Simulation summary

Within r2SCAN meta-GGA, an In atom (bonded to 6 O; 3.41 Å from the defect) at interstitial H (charge +1; as a hydroxyl; nearest metals In at 2.6 Å, In at 2.6 Å, In at 2.7 Å, In at 3.1 Å and In at 3.3 Å) in non-crystalline In2O3 (remark: such values missed their lab check, which had only other elements; a learned potential made the glass) is found to have a QCC C_Q for In-115 of 192 MHz and an electric field gradient asymmetry parameter of 0.85.
Within r2SCAN meta-GGA, an In atom (with a share of the trapped electrons; neighbours O at 2.11, 2.15, 2.17 and 2.18 Å; nearest metal Ga at 3.03 Å; 1.98 Å from the defect) at an O vacancy (charge 0; the missing O was bonded to 2 In and 1 Ga; nearest metals Ga at 1.7 Å, In at 2.0 Å, In at 2.5 Å, Zn at 2.9 Å and In at 3.0 Å) in a-InGaZnO4 obtained at a quenching rate of 270 K ps⁻¹ (remark: such values missed their lab check, which had only other elements; a learned potential made the glass) is found to have a QCC C_Q for In-115 of -122 MHz and an electric field gradient asymmetry parameter of 0.37.
An In atom (with a share of the trapped electrons; neighbours O at 2.06, 2.13 and 2.32 Å; nearest metal In at 2.83 Å; 2.84 Å from the defect) at interstitial H (charge -1; as a hydroxyl; nearest metals Ga at 2.4 Å, Zn at 2.4 Å, Ga at 2.6 Å, In at 2.8 Å and Zn at 2.9 Å) in amorphous In-Ga-Zn oxide (In:Ga:Zn = 2:2:1) was studied in HSE06 on r²SCAN geometries (remark: such values missed their lab check, which had only other elements; a learned potential made the glass; it may ionize in a larger cell; metals trap two of the electrons, and in HSE06 such forms are almost never as stable as charge +1), where its QCC C_Q for In-115 equals -376 MHz and its electric field gradient asymmetry parameter equals 0.81.
Within r²SCAN with semicore states, an In atom (bonded to 6 O at 2.15 to 2.27 Å) in amorphous In-Ga-Zn-O (In:Ga:Zn = 4:2:3) (undefected host, quenched structure no. 1) (remark: such values missed their lab check, which had only other elements; a learned potential made the glass) is found to have a QCC C_Q for In-115 of -139 MHz.
An In atom (bonded to 5 O at 2.06 to 2.19 Å) in amorphous In-Zn-O with In:Zn = 1:2 (undefected host, quenched structure no. 2) was studied in r2SCAN meta-GGA (remark: such values missed their lab check, which had only other elements; a learned potential made the glass), where its QCC C_Q for In-115 equals 135 MHz and its electric field gradient asymmetry parameter equals 0.33.
Within r²SCAN with semicore states, an In atom (bonded to 5 O at 2.02 to 2.21 Å) in amorphous In-Ga-Zn-O (In:Ga:Zn = 3:1:2) (undefected host, quenched structure no. 5) (remark: such values missed their lab check, which had only other elements; a learned potential made the glass) is found to have a QCC C_Q for In-115 of 155 MHz.
Within r2SCAN meta-GGA, an In atom (bonded to 6 O; 3.56 Å from the defect) at interstitial H (charge -1; as H on metal; nearest metals In at 1.8 Å, In at 2.2 Å, In at 2.5 Å, In at 3.0 Å and In at 3.2 Å) in amorphous In-Ga oxide (In:Ga = 2:1) (remark: such values missed their lab check, which had only other elements; a learned potential made the glass; usually not the lowest form at this charge; includes a lasting rearrangement of the glass) is found to have a QCC C_Q for In-115 of -397 MHz and an electric field gradient asymmetry parameter of 0.69.
Within r²SCAN with semicore states, an In atom (bonded to 6 O at 2.12 to 2.41 Å) in amorphous In-Zn-O with In:Zn = 1:1 (undefected host, quenched structure no. 3) (remark: such values missed their lab check, which had only other elements; a learned potential made the glass) is found to have a QCC C_Q for In-115 of 203 MHz.
Within r2SCAN meta-GGA, an In atom (bonded to 7 O; to 6 O without the defect; 3.97 Å from the defect) at an O vacancy holding two H (charge +2; as one H on metal and a hydroxyl; the missing O was bonded to 3 In; nearest metals In at 2.1 Å, In at 2.1 Å, In at 2.3 Å, In at 3.4 Å and In at 3.6 Å) in amorphous In-Zn-O with In:Zn = 5:1 (remark: such values missed their lab check, which had only other elements; a learned potential made the glass; includes a lasting rearrangement of the glass) is found to have a QCC C_Q for In-115 of 114 MHz and an electric field gradient asymmetry parameter of 0.74.
Within HSE06 on r²SCAN geometries, an In atom (bonded to 6 O; to 7 O without the defect; 2.37 Å from the defect) at an O vacancy holding one H (charge -1; as H on metal; the missing O was bonded to 3 In and 1 Zn; nearest metals Ga at 1.6 Å, In at 1.7 Å, In at 2.4 Å, Zn at 3.0 Å and In at 3.6 Å) in amorphous In-Ga-Zn-O (In:Ga:Zn = 2:1:1) (remark: such values missed their lab check, which had only other elements; a learned potential made the glass; metals trap two of the electrons, and in HSE06 such forms are almost never as stable as charge +1) is found to have a QCC C_Q for In-115 of 185 MHz.
Within LAK on r²SCAN geometries, an In atom (bonded to 6 O; 3.49 Å from the defect) at interstitial H (charge -1; as H on metal; nearest metals In at 1.9 Å, In at 2.1 Å, Ga at 2.2 Å, Zn at 3.0 Å and Zn at 3.1 Å) in amorphous In-Ga-Zn oxide (In:Ga:Zn = 5:1:3) (remark: such values missed their lab check, which had only other elements; a learned potential made the glass; usually not the lowest form at this charge) is found to have a QCC C_Q for In-115 of -125 MHz.
An In atom (with a share of the trapped electrons; neighbours O at 2.07, 2.21, 2.21, 2.38 and 2.42 Å; nearest metal Ga at 2.86 Å; 1.81 Å from the defect) at an O vacancy holding one H (charge -1; as H on metal; the missing O was bonded to 4 In; nearest metals Ga at 1.7 Å, In at 1.7 Å, In at 1.8 Å, In at 3.2 Å and Zn at 3.6 Å) in amorphous In-Ga-Zn-O (In:Ga:Zn = 4:1:1) was studied in r2SCAN meta-GGA (remark: such values missed their lab check, which had only other elements; a learned potential made the glass; it may ionize in a larger cell; metals trap two of the electrons, and in HSE06 such forms are almost never as stable as charge +1; the sign means little, as η is near 1), where its QCC C_Q for In-115 equals -129 MHz and its electric field gradient asymmetry parameter equals 0.99.
An In atom (bonded to 5 O; 3.12 Å from the defect) at interstitial H (charge +1; as a hydroxyl; nearest metals In at 2.5 Å, In at 2.8 Å, In at 2.9 Å, In at 3.1 Å and In at 3.1 Å) in amorphous In-Ga-Zn-O (In:Ga:Zn = 3:1:1) was studied in LAK on r²SCAN geometries (remark: such values missed their lab check, which had only other elements; a learned potential made the glass), where its QCC C_Q for In-115 equals 186 MHz.
An In atom (bonded to 5 O; 2.52 Å from the defect) at an O vacancy (charge 0; the missing O was bonded to 4 In; nearest metals In at 2.0 Å, In at 2.0 Å, In at 2.5 Å, In at 3.0 Å and Zn at 3.4 Å) in amorphous In-Ga-Zn-O (In:Ga:Zn = 10:1:1) was studied in HSE06 on r²SCAN geometries (remark: such values missed their lab check, which had only other elements; a learned potential made the glass; it may ionize in a larger cell), where its QCC C_Q for In-115 equals -383 MHz.
An In atom (bonded to 7 O; 3.97 Å from the defect) at an O vacancy holding one H (charge +1; as H on metal; the missing O was bonded to 2 In and 1 Ga; nearest metals Ga at 1.8 Å, In at 2.6 Å, In at 2.6 Å, Ga at 2.9 Å and In at 3.6 Å) in amorphous In-Ga-O with In:Ga = 3:1 was studied in r2SCAN meta-GGA (remark: such values missed their lab check, which had only other elements; a learned potential made the glass), where its QCC C_Q for In-115 equals -117 MHz and its electric field gradient asymmetry parameter equals 0.60.
Within r2SCAN meta-GGA, an In atom (bonded to 6 O; 2.75 Å from the defect) at interstitial H (charge +1; as a hydroxyl; nearest metals Ga at 2.4 Å, Ga at 2.6 Å, In at 2.7 Å, Ga at 2.9 Å and Ga at 3.6 Å) in amorphous In-Ga-O with In:Ga = 1:5 (remark: such values missed their lab check, which had only other elements; a learned potential made the glass; the sign means little, as η is near 1) is found to have a QCC C_Q for In-115 of -209 MHz and an electric field gradient asymmetry parameter of 0.90.